Simulation summary

We ran harmonic phonons (r²SCAN+U, with PBEsol+U's Born charges) on Li₂CaUF₈ (space group #82) and found that its r²SCAN+U mean phonon frequency ⟨ω⟩ is 275 cm-1, its zero-point energy (r2SCAN+U) is 51.1 meV atom⁻¹, its upper limit of the r²SCAN+U phonon spectrum is 576 cm-1, its average force constant of fluorine (r²SCAN+U) is 95 N/m and its normalized first moment of the F-projected phonon density of states (r2SCAN+U) is 268.9 cm-1.
When Ni₂FeSbO₆ (space group #146) is calculated with HSE06 hybrid DFT, the calculated minimum vertical gap between the valence and conduction bands is 3.30 eV and the calculated band gap with SOC is 3.24 eV.